Calculated properties

formula, space group, theory, remark, "energy of mixing ΔE_mix (reference states: Sr3MgNb2O9 and Pb3MgNb2O9, both in space group P-3m1) [meV/atom]"
SrPb2MgNb2O9, "P-3m1, #164", MACE-MPA-0 (machine-learned potential), doubtful: the cell and its end members may not have kept one structure, -8.111